Simulation summary

compound  space group  case  theory  remark  result
Ta3Nb2VN6  P3  +2.4% biaxial strain in the (0001) plane  r2SCAN  -  lattice strain Δd/d_0 of the (0001) planes -0.947 %
MgVPCl  P4/mmm  -  revPBE  -  highest spin moment of any atom 2.524 μ_B
Al5P4As  I-4  -2% biaxial strain in the (001) plane  PBEsol  without LO-TO splitting  top zone-centre optical mode 445 1/cm
BaGa2H2  P-3m1  -3% [0001] uniaxial strain  r2SCAN  without LO-TO splitting  top zone-centre optical mode 1492 1/cm
Bi2Te2S  -  2D sheet  HSE06  -  IP 5.93 eV
Ca3Re2CoO9  Cmcm  -  r2SCAN  -  magnetic moment per atom 0.19 μ_B/atom
TiAl3-type NbGa3  -  -  LDA  without LO-TO splitting  top zone-centre optical mode 255 1/cm
BaSrHf2O6  P4/mmm  -  PBE0@PBE  -  calculated E_g 6.16 eV